tetragonal Co2NiPd (P4/nmm) by r²SCAN => magnetic moment 1.2 Bohr magnetons per atom
FeNi2Pt6 (Fmmm) by r²SCAN => magnetic moment 0.8 Bohr magnetons per atom